According to r2SCAN, a sheet of TiSn3S8 (P2/m) (1 layer) has an ionisation energy of 6.76 eV.
According to HLE17, Cd1 Te1 (0 1 0) (Pbca) (18.4 Å film) has an ionisation energy of 6.67 eV. In the lab, Cd1 Te1 (F-43m) shows an ionisation energy of 5.7 eV.